{"compound": "amorphous InGaZnO4", "system": "Zn atom (neighbours O at 1.91, 1.94 and 1.98 Å; H at 1.71 Å; nearest metal Zn at 2.87 Å; 1.71 Å from the defect) at interstitial H (charge -1; as H on metal; nearest metals Zn at 1.7 Å, In at 1.9 Å, Zn at 2.7 Å, In at 2.9 Å and Ga at 3.3 Å)", "method": "LAK ΔSCF on r2SCAN geometries", "remark": "not checked against measurements; a learned potential made the glass; usually not the lowest form at this charge; includes a lasting rearrangement of the glass; without the cell's charged background, about 0.2 eV higher per unit of positive charge", "ΔBE(Zn 2p) relative to the Zn mean in the defect-free film [eV]": 0.14}